Simulation summary

crystal  space group  case  theory  remark  ionization potential [eV]
trigonal Ga2SeS  P-3m1  two-dimensional structure, 3L  HSE06@PBE  doubtful  6.10
YSc2In2N5  Immm  (010) surface, 9.3 Å film  GGA-PBE  -  3.63